RPBE//r²SCAN+rVV10 run on clean (11-20) surface of AlN, neutral C atom on N's site, computational cell spanning 1.07 nm^2 (remark: r2SCAN+rVV10 missed its lab check) finished: segregation energy from the fifth atomic layer to the top atomic layer (negative if favourable) = -0.85 eV, segregation energy from the fifth atomic layer to the second atomic layer (negative if favourable) = -0.23 eV, segregation energy from the fifth atomic layer to the third atomic layer (negative if favourable) = -0.04 eV, segregation energy from the fifth atomic layer to the fourth atomic layer (negative if favourable) = -0.05 eV
PBEsol run on w-ZnO:Mg with Mg at 66.7% of cation sites, (0001) film, -1% biaxial strain, one Mg32Zn16O48 SQS, lowest-barrier unconstrained switching path found, 48 f.u. (remark: not checked against measurements) finished: switching barrier = 58.0 meV per formula unit